Formula, Symmetry, Case, Functional, Result
Mn2BeAl, Fm-3m, -, r2SCAN, D_calc 4.88 g/cm3; energy relative to the most stable decomposition products 119 meV atom⁻¹; cohesive energy E_c 3.60 eV atom⁻¹; total DOS at the Fermi energy 0.46 per eV per atom
tetragonal BaLuMgO₂(BO₃), P4bm, -, r2SCAN, average volume per atom 11.9 Å3/atom
cubic TlMnCl₃, -, transition: Néel, "r2SCAN linear response, mean field", linear-response MFA antiferromagnetic transition temperature T_N 203 K
BaSrAlF7, P4/nmm, -, r2SCAN, net magnetic moment μ 0.00 μB/atom